monoclinic ordered MgScAl₀.₅Ga₀.₅O₄ in Pm, monoclinic by DFT (PBEsol) -> formation energy -3.00 eV per atom
NaCrGe₂O₆ pyroxene by PBE+U -> formation energy -2.21 eV per atom